DFT results

According to HSE06-D3(BJ)//r2SCAN+rVV10, the reaction HfBr2* + F* + SiBr4(g) → HfBr3* + SiFBr3(g) at a top Hf atom (originally bonded to 6 F) on HfF4(100) (1.52 nm² supercell) (remark: not checked against measurements; a state may be metastable) has a ligand-uptake reaction energy of 0.10 eV.
At the RPBE//r2SCAN+rVV10 level, the reaction AlBr* + F* + SiBr4(g) → AlBr2* + SiFBr3(g) at a top Al atom (originally bonded to 2 O and 2 F) on a-Al2O3 surface, F surface density 7.2 nm⁻² (1.11 nm² supercell) (remark: not checked against measurements; a state may be metastable; one patch of a glass that a learned potential made; the surface is metastable, as it has a lower form) shows a ligand-uptake reaction energy of -0.18 eV.
At the rev-vdW-DF2//r2SCAN+rVV10 level, the reaction HfCl3* + F* + HCl(g) → HfCl4* + HF(g) at a top Hf atom (originally bonded to already come out onto the surface, 6.3 Å from its site, and has 6 F) on F-terminated m-HfO2(-111) (18.3 F nm⁻²) (restructured surface, 1.31 nm² supercell) (remark: not checked against measurements; a state may be metastable; includes a rearrangement of the surface; the surface has many rebuilt forms, and lower ones may exist; the surface is metastable, as it has a lower form) shows a ligand-uptake reaction energy of 0.58 eV.
At the ωB97M-V//r2SCAN+rVV10 level, the reaction La* + F* + Si(CH3)3(OCH3)(g) → La(OCH3)* + SiF(CH3)3(g) at a top La atom (originally bonded to 9 F) on LaF3(0001) (1.33 nm² cell) (remark: not checked against measurements) shows a ligand-uptake reaction energy of 0.00 eV.